Simulation summary

Crystal & Symmetry & Case & Functional & Result \\
\hline
Ca2NiSi & Pnma & - & r2SCAN meta-GGA & width of the hyperbolic range of photon energy 0.29 eV; chroma C* 1; lightness L* 66; redness a* 0.00; yellowness b* 1; share of sunlight that a flat surface absorbs 55 % \\
trigonal Mn$_{3}$Nb$_{6}$O$_{11}$ & P-3m1 & gap: HSE06, wavelength: 589, thickness: 500 & r2SCAN+U with independent particles and HSE06's gap & spread of the onset of absorption between polarisations 0.00 eV; absorption coefficient at 589 nm 3.27 per μm; limiting solar efficiency of a film 500 nm thick 19.8 %; electronic permittivity by independent particles 8.25 \\
orthorhombic La$_{2}$GaTe & Cmcm & - & r2SCAN+rVV10 & formation energy -1.25 eV per atom \\
triclinic Ca$_{2}$La$_{2}$MgTi$_{3}$O$_{12}$ & P1 & - & r2SCAN meta-GGA & formation energy -3.49 eV per atom \\